Calculated properties

At the DFT-r2SCAN level, AuPd2ZnO6 (space group Cmmm) shows a ΔH_f of -0.64 eV atom⁻¹. According to r²SCAN+U, Cu3FeCmTi3O12 (space group R-3) has an opposite-spin valence band edge below the VBM of 0.01 eV and an opposite-spin conduction band edge above the CBM of 0.47 eV. According to r²SCAN+SOC, CoCaRbH6 (space group F-43m) has a split-off energy Δ_so of 0.090 eV, a spin splitting ΔE_VB of 0.00 meV and a conduction-band spin splitting Δ_c of 0.00 meV. According to r²SCAN+rVV10 shifted to the HSE06 gap, TlLuTe2 (space group R-3m) has a calculated onset–gap separation (E_onset − E_gap) of 1.65 eV, an absorption threshold for vertical transitions at α = 10 μm⁻¹ of 3.07 eV, an α_direct at λ = 589 nm of 0.00 per μm and an ideal solar cell efficiency η (thickness L = 0.5 μm, direct absorption) of 3.2 %. At the r²SCAN+U level, Co2AgK3F9 (space group C2/m) shows an effective mass of holes in a direction inclined at 6° to [10−1] of 6.7 m₀, a b-axis hole mass m_h,b of 18 m₀ and an effective mass of holes in a direction inclined at 14° to [101] of 21 m₀. According to DFT-HSE06, HfNa5As3 (space group P2_1/c) has a calculated VBM–CBM gap of 1.57 eV. At the r²SCAN+rVV10 level, TaBa2Se2S2 (space group I4/mmm) shows a mean net atomic charge of Ba from Bader analysis of 1.48 e, a mean net atomic charge of Ta from Bader analysis of 1.95 e, a mean net atomic charge of Se from Bader analysis of -1.25 e and a mean net atomic charge of S from Bader analysis of -1.21 e. According to DFT-r2SCAN, Pr(SO4)(OH) (space group P21/c) has an effective electron mass at 15° to the ab-plane normal of 1.4 m₀, an effective mass of electrons at an angle of 15° to the crystallographic a axis of 2.4 m₀ and an electron effective mass along the b axis of 11 m₀. At the DFT-r2SCAN level, Al3CoMg3Si2 (space group P-62m) shows a real part of the dielectric function at 633 nm of 11 and an imaginary relative permittivity (2nk) at 633 nm of 30. According to DFT-r2SCAN, quaternary Heusler SnCoFeTi has a highest spin moment in any atom-centred sphere of 1.80 μB. At the r²SCAN+rVV10 shifted to the HSE06 gap level, AlHI (space group P-1) shows a refractive index n for 589 nm light polarised at 38° to the c axis of 2.12, a refractive index at 589 nm for light polarized at 41° to a of 2.33 and a real part of the refractive index at 589 nm with the electric field 20° off the b axis of 2.46. According to DFT-r2SCAN, ZnTiZrHf (space group P4mm) has a DOS at E_F with SOC of 0.91 per eV per atom and a cohesive energy with SOC of 4.55 eV atom⁻¹. At the DFT-r2SCAN level, Zn2La4O (space group I4/mmm) shows a density of states at the Fermi energy of 0.41 per eV per atom. At the DFT-r2SCAN level, CdMg4S5 (space group P3m1) shows a Pugh's ratio B/G of 3.00, a v_l of 5.71 km/s, a transverse sound velocity of 2.74 km/s, a Debye sound velocity v_D of 3.08 km/s, a Debye temperature θ_D of 322 K and an amorphous limit of the lattice thermal conductivity of 0.77 W/(m K). According to DFT-r2SCAN, PdHfF6 (space group P-31c) has a ΔH_f of -3.03 eV atom⁻¹. At the DFT-r2SCAN level, RhScSr2O6 (space group Fm-3m) shows a highest pure quadrupole resonance frequency of oxygen of 1.30 MHz. At the DFT-r2SCAN level, Y6Ni2In (space group Immm) shows a reflectivity at 450 nm of 48 %, a reflectivity at 550 nm of 52 %, a reflectivity at 633 nm of 57 % and a reflectivity at 650 nm of 58 %. At the DFT-r2SCAN level, Sc2AuZn3 (space group Pmm2) shows a reflectivity at 450 nm of 45 %, a reflectivity at 550 nm of 50 %, a reflectivity at 633 nm of 58 % and a reflectivity at 650 nm of 59 %. According to DFT-r2SCAN, Rh6WNb (space group P-6m2) has a number of electrons in occupied 4d states per Nb atom of 4.1, a centre of gravity of the occupied Nb 4d states with respect to the Fermi energy of -3.20 eV, a number of electrons in occupied 5d states per W atom of 4.7, a centre of gravity of the occupied W 5d states with respect to the Fermi energy of -3.36 eV, a number of electrons in occupied 4d states per Rh atom of 8.2 and a centre of gravity of the occupied Rh 4d states with respect to the Fermi energy of -3.26 eV. At the r²SCAN shifted to the HSE06 gap level, Tl3Mg2PaS6 (space group C2/m) shows a calculated onset–gap separation (E_onset − E_gap) of 0.79 eV, an absorption threshold for vertical transitions at α = 10 μm⁻¹ of 3.23 eV, an α_direct at λ = 589 nm of 0.00 per μm and an ideal solar cell efficiency η (thickness L = 0.5 μm, direct absorption) of 4.9 %. At the DFT-r2SCAN level, Cr6Ta7 (space group R-3m) shows a nearest-neighbour spacing d(Cr–Cr) of 2.42 Å, a first-neighbor distance r(Ta–Cr) of 2.59 Å and a nearest-neighbour spacing d(Ta–Ta) of 2.62 Å. According to DFT-r2SCAN, Al3Ag6Ca2 (space group R-3c) has a CIE L* of 85, a CIE a* of -2, a yellowness (b*) of 11 and a C*_ab of 11. According to r²SCAN+rVV10, C6H18N4O7S2 (space group P-1) has a ΔH_f of -0.35 eV atom⁻¹. According to r²SCAN+rVV10, elpasolite EuKCs2Cl6 has an average volume per atom of 34.8 Å³/atom.